diindium selenide (C2/m, no. 12), (001) surface plane, film 12.2 angstroms in thickness; GGA-PBEsol; ionisation energy: 4.10 eV
ZrSnS4 (P21, no. 4), (100) surface plane, film 18.7 angstroms in thickness; mBEEF; ionisation energy: 7.02 eV
CaMnF6 (C2/m, no. 12), (010) surface plane, film 14.3 angstroms in thickness; r2SCAN+rVV10; ionisation energy: 8.15 eV
Y2NiZnO6 (R-3), (11-20) surface, 8.1 Å film; LDA; ionisation energy: 6.51 eV
AgZnGaSe3 (Cm), (010) surface, 4.0 Å film; HSE; ionisation energy: 6.16 eV
TlCdInBr6 (P312), (11-20) surface, 10.5 Å film; r²SCAN; ionisation energy: 7.26 eV
distrontium stannate (Cmce, no. 64), (110) surface plane, film 7.8 angstroms in thickness; HSE; ionisation energy: 5.88 eV
Cu2CdSiS4 (I-42m, no. 121), (100) surface plane, film 13.5 angstroms in thickness; HSE; ionisation energy: 6.68 eV
SnPt2O6 (C2/m), sheet, 1 layer; rVV10; ionisation energy: 7.23 eV
thallium(I) metaphosphate (P21/c, no. 14), (001) surface plane, film 18.1 angstroms in thickness; GGA-PBEsol; ionisation energy: 6.70 eV
LiInI4O12, 2D sheet; LDA; ionisation energy: 7.26 eV
silver tetrathioarsenate (Pmn21, no. 31), (100) surface plane, film 11.6 angstroms in thickness; r²SCAN; ionisation energy: 5.90 eV
Ga3Al2As5 (I-4m2, no. 119), (100) surface plane, film 4.0 angstroms in thickness; HSE03; ionisation energy: 5.75 eV
Zn6S5Se (C2, no. 5), (100) surface plane, film 11.5 angstroms in thickness; HSE; ionisation energy: 6.61 eV
Sc2SiSe (R-3m, no. 166), (11-20) surface plane, film 3.8 angstroms in thickness; HSE; ionisation energy: 4.66 eV
BeSnSb2, (110) film, about 11 Å thick (on the ordered crystal's own axes), with As for the outermost Sb; v2-sregTM; ionisation energy: 4.79 eV
SrSn2Te3 (Immm, no. 71), (010) surface plane, film 9.6 angstroms in thickness; r2SCAN+SOC; ionisation energy: 4.19 eV
MgCu2SiS2Se2 (Fmm2), (110) surface, 5.5 Å film; N12-SX; ionisation energy: 6.46 eV
dilithium peroxide (Pnma, no. 62), (001) surface plane, film 15.4 angstroms in thickness; GGA-PBEsol; ionisation energy: 3.89 eV
CsIrS2 (P63/mmc), (11-20) surface, 9.4 Å film; MS1; ionisation energy: 2.78 eV
tellurium(IV) oxide (Fdd2, no. 43), (010) surface plane, film 10.6 angstroms in thickness; GGA-PBEsol; ionisation energy: 5.98 eV
Pb5CdS6 (C2/m, no. 12), (100) surface plane, film 10.1 angstroms in thickness; r²SCAN; ionisation energy: 5.58 eV
HgAsP (P3m1, no. 156), (11-20) surface plane, film 5.2 angstroms in thickness; r²SCAN; ionisation energy: 4.78 eV
MgPb3SnS5 (R3m, no. 160), (11-20) surface plane, film 8.1 angstroms in thickness; HSEsol (remark: doubtful: the cells may differ in a second way, such as a distortion that only some of them made, so their differences needn't come from the stated change); ionisation energy: 5.06 eV